Crystal, Symmetry, Theory, Result
LiLa2CoO6, R-3, r²SCAN+U, shear modulus 57 GPa; Young's modulus 149 GPa
Hf2SnO5, C2/c, DFT-HSE06, net magnetic moment 0.0 μB per atom
MgZnVO4, Imma, DFT-r2SCAN, density 4.67 g/cm³; energy above competing phases 5 meV/atom; cohesive energy 5.23 eV/atom
LiIrO4, Cmmm, DFT-r2SCAN, calculated band gap 0.4 eV